diamond (carbon), S–H complex (S_C–H_i), charge 0, spin 1/2, about Cs symmetry, nucleus: C with 4 C at 1.52 to 1.60 Å, 2.77 Å from the atom with the most spin
functional: DD-PBE0 on HSE06 geometries
¹³C Fermi contact term a: 19.6 MHz
anisotropic ¹³C HFC A_aniso (A∥ = A_iso + 2A_aniso): 1.26 MHz
Voronoi spin population of the atom: 0.010 electrons

3C-silicon carbide (F-43m), Mn substitutional on Si, 3C polytype, charge +1, spin 1, about Td symmetry, nucleus: C with 4 Si at 1.88 to 1.89 Å, 4.75 Å from the atom with the most spin, mean of 12 alike
functional: hybrid DFT (HSE06)
remark: may be spin-contaminated
¹³C Fermi contact term a: -0.63 MHz
anisotropic ¹³C HFC A_aniso (A∥ = A_iso + 2A_aniso): -0.48 MHz
Voronoi spin population of the atom: -0.012 electrons
p-projected spin magnetization within the atom's PAW sphere: -0.008 electrons